Fmmm Cs2P3(001) on Pm-3m RbAu(110) by r2SCAN+rVV10 with HSE06 band edges -> Ev(Cs2P3) - Ev(RbAu) 0.141 eV, Ec(Cs2P3) - Ec(RbAu) 1.35 eV
CsICl2(01-12) (R-3m)/Cu2HgSiTe4(103) (I-42m) by r2SCAN+rVV10 with HSE06 band edges -> Ev(CsICl2) - Ev(Cu2HgSiTe4) -1.68 eV, Ec(CsICl2) - Ec(Cu2HgSiTe4) 0.828 eV
InGaP2(112) (P-4m2) [zincblende (110)]/ZnGa2O4(110) (Fd-3m) by r2SCAN+rVV10 with HSE06 band edges -> Ev(InGaP2) - Ev(ZnGa2O4) 2.85 eV, Ec(InGaP2) - Ec(ZnGa2O4) 0.216 eV
InSe(0001) (P6_3/mmc)/CrGeTe3(0001) (R-3) by r2SCAN+rVV10 with HSE06 band edges -> Ev(InSe) - Ev(CrGeTe3) -0.454 eV
Mg2Si(111) (Fm-3m)/SrCl2(111) (Fm-3m) by r2SCAN+rVV10 with HSE06 band edges -> Ev(Mg2Si) - Ev(SrCl2) 5.59 eV, Ec(Mg2Si) - Ec(SrCl2) -0.515 eV
MoS2(0001) (P6_3/mmc)/Al2O3(0001) (R-3c) by r2SCAN+rVV10 with HSE06 band edges -> Ev(MoS2) - Ev(Al2O3) 1.37 eV, Ec(MoS2) - Ec(Al2O3) -5.38 eV
CaIn2P2(0001) (P6_3/mmc)/BiF3(101) (Pnma) by r2SCAN+rVV10 with HSE06 band edges -> Ev(CaIn2P2) - Ev(BiF3) 4.51 eV
CsF(100) (Fm-3m)/K2UO4(001) (I4/mmm) by r2SCAN+rVV10 with HSE06 band edges -> Ev(CsF) - Ev(K2UO4) -2.55 eV, Ec(CsF) - Ec(K2UO4) 1.51 eV
BaF2(110) (Fm-3m)/YF3(010) (Pnma) by r2SCAN+rVV10 with HSE06 band edges -> Ev(BaF2) - Ev(YF3) -0.0632 eV, Ec(BaF2) - Ec(YF3) -1.54 eV
Fm-3m AgCl(100) on F-43m CdTe(110) by r2SCAN+rVV10 with HSE06 band edges -> Ev(AgCl) - Ev(CdTe) -0.858 eV, Ec(AgCl) - Ec(CdTe) 0.210 eV
Cu2GeS3(010) (Cc)/BaZrO3(110) (Pm-3m) by r2SCAN+rVV10 with HSE06 band edges -> Ev(Cu2GeS3) - Ev(BaZrO3) 3.11 eV, Ec(Cu2GeS3) - Ec(BaZrO3) -0.340 eV
AgGaTe2(103) (I-42d)/AlNbO4(001) (C2/m), fit 2 by r2SCAN+rVV10 with HSE06 band edges -> Ev(AgGaTe2) - Ev(AlNbO4) 3.52 eV, Ec(AgGaTe2) - Ec(AlNbO4) -0.533 eV
Mg2SiO4(101) (Pnma)/CaH2(001) (Pnma) by r2SCAN+rVV10 with HSE06 band edges -> Ev(Mg2SiO4) - Ev(CaH2) -1.57 eV, Ec(Mg2SiO4) - Ec(CaH2) 1.08 eV
Fdd2 Ag2O3(010) on R-3c LaAlO3(11-20), fit 2 by r2SCAN+rVV10 with HSE06 band edges -> Ev(Ag2O3) - Ev(LaAlO3) -0.0791 eV, Ec(Ag2O3) - Ec(LaAlO3) -3.62 eV
Imma Zn2SnO4(101) [spinel (111)] on P-3m1 CaO2H2(0001) by r2SCAN+rVV10 with HSE06 band edges -> Ev(Zn2SnO4) - Ev(CaO2H2) 1.51 eV, Ec(Zn2SnO4) - Ec(CaO2H2) -1.82 eV
Fm-3m GeTe(100) on P63mc AlN(10-10) by r2SCAN+rVV10 with HSE06 band edges -> Ev(GeTe) - Ev(AlN) 3.17 eV, Ec(GeTe) - Ec(AlN) -2.20 eV
TlBiS2(10-14) (R-3m)/GaAs(110) (F-43m), fit 3 by r2SCAN+rVV10 with HSE06 band edges -> Ev(TlBiS2) - Ev(GaAs) -0.0435 eV, Ec(TlBiS2) - Ec(GaAs) -0.953 eV
P63/mmc TlInS2(0001) on F-43m ZnS(111)A by r2SCAN+rVV10 with HSE06 band edges -> Ev(TlInS2) - Ev(ZnS) 1.50 eV, Ec(TlInS2) - Ec(ZnS) -1.12 eV
Ga2AsP(100) (P-4m2) [zincblende (110)]/K2PtCl6(110) (Fm-3m) by r2SCAN+rVV10 with HSE06 band edges -> Ev(Ga2AsP) - Ev(K2PtCl6) 1.78 eV, Ec(Ga2AsP) - Ec(K2PtCl6) 0.616 eV
ZnTe(110) (F-43m)/MnO(100) (Fm-3m), fit 2 by r2SCAN+rVV10 with HSE06 band edges -> Ev(ZnTe) - Ev(MnO) -0.362 eV, Ec(ZnTe) - Ec(MnO) -1.34 eV
ZnSe(100) (F-43m)/Sr3P4(100) (Fdd2), fit 3 by r2SCAN+rVV10 with HSE06 band edges -> Ev(ZnSe) - Ev(Sr3P4) -1.08 eV, Ec(ZnSe) - Ec(Sr3P4) -0.235 eV
ZnSiO3(110) (C2/c)/Ga2O3(10-11) (R-3c) by r2SCAN+rVV10 with HSE06 band edges -> Ev(ZnSiO3) - Ev(Ga2O3) -0.153 eV, Ec(ZnSiO3) - Ec(Ga2O3) 0.762 eV
InF3(0001) (R-3c)/MoTe2(0001) (P6_3/mmc) by r2SCAN+rVV10 with HSE06 band edges -> Ev(InF3) - Ev(MoTe2) -4.33 eV, Ec(InF3) - Ec(MoTe2) 0.903 eV
ZrO2(111) (Fm-3m)/InSe(0001) (R3m) by r2SCAN+rVV10 with HSE06 band edges -> Ev(ZrO2) - Ev(InSe) -2.38 eV, Ec(ZrO2) - Ec(InSe) 1.49 eV